Compound; Space group; Method; Computed bandgap [eV]
SrLa2CSn; P4/mmm, tetragonal; vdW-DF-C09; 0.00